With PBE0-D3(BJ)//ωB97X-D3(BJ), we obtain for the gas-phase reaction HfI4 + SiH(OSiH3)3 → HfHI3 + SiI(OSiH3)3 (second reactant: a molecular model of a hydride; surface modeled: silica) (remark: not checked against measurements; the saddle lies below the separated products; another of the model's groups binds in the highest saddle, which may lie too low) a singlet TS enthalpy relative to isolated reactants (T = 298 K) of 46.2 kJ mol⁻¹.
Calculations on the gas-phase reaction cyclo[C(CH3)(SiH3)CHCHCHCH] → cyclo[C(CH2)CHCHCHCH] + SiH4 with r2SCAN+rVV10//PBE0-D3(BJ) (remark: the same calculation in ωB97M-V missed its lab check on main-group barriers) yield a one-step enthalpy of activation, 298 K of 275.6 kJ mol⁻¹.
With ωB97M(2)//PBE0-D3(BJ), we obtain for the gas-phase reaction Mo(NtBu)2(OiPr)2 → Mo(NtBu)2(OH)(OiPr) + propene (remark: not checked against measurements) a Δ‡H at 298 K (one step) of 243.3 kJ mol⁻¹.
With ωB97M-V//PBE0-D3(BJ), we obtain for the gas-phase reaction W(NtBu)2(NMe2)2 + HF → W(NtBu)2F(NMe2) + HNMe2 (remark: not checked against measurements; the reactants first form a complex; the barrier from the reactants' complex may be much higher) a single-step enthalpy of the transition state relative to separated reactants at 298 K of -25.5 kJ mol⁻¹, an apparent Gibbs free energy barrier of the single step at 298 K and 1 bar, relative to infinitely separated reactants of 23 kJ mol⁻¹, an apparent Gibbs free energy barrier of the single step at 500 K and 1 bar, relative to infinitely separated reactants of 56 kJ mol⁻¹ and an apparent Gibbs free energy barrier of the single step at 700 K and 1 bar, relative to infinitely separated reactants of 88 kJ mol⁻¹.
With PW6B95-D3(BJ)//ωB97X-D3(BJ), we obtain for the abstraction NiCl2(g) + H(g) → NiCl(g) + HCl(g) (remark: the same calculation in ωB97M-V missed its lab check on activation energies; the saddle lies below the separated products) a ΔH‡ (298 K, doublet path, vs. separated reactants) of -137.0 kJ mol⁻¹.
With ωB97M-V//ωB97X-D3(BJ), we obtain for the gas-phase silylation reaction InCl3 + SiH2Cl2 → In(SiHCl2)Cl2 + HCl (remark: not checked against measurements) a singlet TS enthalpy relative to isolated reactants (T = 298 K) of 159.5 kJ mol⁻¹.
With CCSD(T)//PBE0-D3(BJ), we obtain for the gas-phase reaction HfCl4 + HF → HfFCl3 + HCl (remark: not checked against measurements; the reactants first form a complex; the barrier from the reactants' complex may be much higher) a single-step enthalpy of the transition state relative to separated reactants at 298 K of 4.7 kJ mol⁻¹.
Calculations on the homogeneous gas-phase protolytic reaction between MoOF4 and HCl producing MoOClF3 and HF with r2SCAN-D4//ωB97X-D3(BJ) (remark: the same calculation in ωB97M-V missed its lab check on activation energies; part of the path wasn't followed, so the barrier may be higher) yield a singlet TS enthalpy relative to isolated reactants (T = 298 K) of 35.3 kJ mol⁻¹.
With PBE0-D3(BJ), we obtain for the gas-phase reaction WHF3 → WF2 + HF (remark: not checked against measurements) a Δ‡H at 298 K (one step) of 274.8 kJ mol⁻¹ and an entropy of activation at 298 K and 1 bar (one step) of 3 J/(mol K).
With PBE0-D3(BJ), we obtain for the gas-phase reaction Al(tBu)3 → AlH(tBu)2 + Me2C=CH2 (remark: the same calculation in ωB97M-V missed its lab check) a Δ‡H at 298 K (one step) of 117.2 kJ mol⁻¹ and an entropy of activation at 298 K and 1 bar (one step) of -5 J/(mol K).
Calculations on vapor-phase SiCl2 insertion into a bond of SiCl(CH3)3 producing CH3Si(CH3)2SiCl3 with PBE0-D3(BJ)//ωB97X-D3(BJ) (remark: the same calculation in ωB97M-V missed its lab check on activation energies) yield a singlet TS enthalpy relative to isolated reactants (T = 298 K) of 29.9 kJ mol⁻¹.
With PBE0-D3(BJ), we obtain for the gas-phase reaction SeH(OiPr) → Se + iPrOH (remark: not checked against measurements; the products need a change of spin) a Δ‡H at 298 K (one step) of 160.3 kJ mol⁻¹ and an entropy of activation at 298 K and 1 bar (one step) of -3 J/(mol K).
With PBE0-D3(BJ)//ωB97X-D3(BJ), we obtain for the gas-phase protolysis CoCp(CO)2 + HI → CoI(CO)2 + CpH (remark: the same calculation in ωB97M-V missed its lab check on activation energies) a singlet TS enthalpy relative to isolated reactants (T = 298 K) of 78.0 kJ mol⁻¹.
With PW6B95-D3(BJ)//ωB97X-D3(BJ), we obtain for oxygen atom transfer between MoO2Cl2 and CO to give MoOCl2 and CO2 in the gas phase (remark: the same calculation in ωB97M-V missed its lab check on activation energies) a singlet TS enthalpy relative to isolated reactants (T = 298 K) of 114.3 kJ mol⁻¹.
Calculations on the exchange reaction SiH(CH3)3(g) + SiH2Cl2(g) → SiCl(CH3)3(g) + SiH3Cl(g) with PW6B95-D3(BJ)//ωB97X-D3(BJ) (remark: not checked against measurements) yield a singlet TS enthalpy relative to isolated reactants (T = 298 K) of 134.2 kJ mol⁻¹.
With PBE0-D3(BJ)//ωB97X-D3(BJ), we obtain for the gas-phase silylation reaction GaF3 + SiH2Cl2 → Ga(SiHCl2)F2 + HF (remark: not checked against measurements) a singlet TS enthalpy relative to isolated reactants (T = 298 K) of 114.4 kJ mol⁻¹.
With PBE0-D3(BJ), we obtain for the gas-phase reaction Te(NEtMe)2 + H2O → Te(NEtMe)(OH) + HNEtMe (remark: not checked against measurements; the barrier from the reactants' complex may be much higher) a single-step enthalpy of the transition state relative to separated reactants at 298 K of 25.0 kJ mol⁻¹ and an entropy change from separated reactants to the transition state of one step (298 K, 1 bar) of -153 J/(mol K).
With PW6B95-D3(BJ)//ωB97X-D3(BJ), we obtain for the gas-phase reaction SiCl(CH3)3 + SiH3OSiOSiH3 → Si(CH3)3(SiCl(OSiH3)2) (second reactant: a molecular model of a twofold Si, which is a silylene; surface modeled: silica) (remark: not checked against measurements) a singlet TS enthalpy relative to isolated reactants (T = 298 K) of 54.3 kJ mol⁻¹.
With PBE0-D3(BJ), we obtain for the gas-phase reaction Si(CH3)3(N(C(CH3)(NCH(CH3)2))(CH(CH3)2)) → CH3CH(CH3)NC(CH3)NC(CH3)CH3 + SiH(CH3)3 (remark: the same calculation in ωB97M-V missed its lab check on main-group barriers) a one-step enthalpy of activation, 298 K of 225.1 kJ mol⁻¹ and an activation entropy at 298 K and 1 bar (one step) of -7 J/(mol K).
With PBE0-D3(BJ), we obtain for the gas-phase reaction BiH2(OiPr) → BiH2(OH) + propene (remark: not checked against measurements) a Δ‡H at 298 K (one step) of 232.7 kJ mol⁻¹ and an entropy of activation at 298 K and 1 bar (one step) of 8 J/(mol K).
Calculations on the gas-phase silylation SiBr4 + Si2H6 → SiH3SiBr3 + SiH3Br with PBE0-D3(BJ)//ωB97X-D3(BJ) (remark: not checked against measurements) yield a singlet TS enthalpy relative to isolated reactants (T = 298 K) of 229.0 kJ mol⁻¹.
Calculations on the gas-phase reaction VMe4 + NH3 → VMe3(NH2) + CH4 with ωB97M-V//PBE0-D3(BJ) (remark: not checked against measurements; the barrier from the reactants' complex may be much higher) yield a single-step enthalpy of the transition state relative to separated reactants at 298 K of 72.9 kJ mol⁻¹, an apparent Gibbs free energy barrier of the single step at 298 K and 1 bar, relative to infinitely separated reactants of 119 kJ mol⁻¹, an apparent Gibbs free energy barrier of the single step at 500 K and 1 bar, relative to infinitely separated reactants of 150 kJ mol⁻¹ and an apparent Gibbs free energy barrier of the single step at 700 K and 1 bar, relative to infinitely separated reactants of 182 kJ mol⁻¹.
With CCSD(T)//ωB97X-D3(BJ), we obtain for the formation of CuH(NH2)I from CuI and NH3 by gas-phase oxidative addition (remark: the same calculation in ωB97M-V missed its lab check on activation energies; a large T1 diagnostic; its basis overbinds saddles with such heavy atoms, so the barrier is probably too low) an activation enthalpy at 298 K relative to the separated reactants on the triplet surface of 281.8 kJ mol⁻¹.
Calculations on the gas-phase reaction MoCl4 + SiH4 → MoHCl3 + SiH3Cl with ωB97M-V//PBE0-D3(BJ) (remark: not checked against measurements; oxidative addition wasn't searched) yield a single-step enthalpy of the transition state relative to separated reactants at 298 K of 94.3 kJ mol⁻¹, an apparent Gibbs free energy barrier of the single step at 298 K and 1 bar, relative to infinitely separated reactants of 133 kJ mol⁻¹, an apparent Gibbs free energy barrier of the single step at 500 K and 1 bar, relative to infinitely separated reactants of 160 kJ mol⁻¹ and an apparent Gibbs free energy barrier of the single step at 700 K and 1 bar, relative to infinitely separated reactants of 187 kJ mol⁻¹.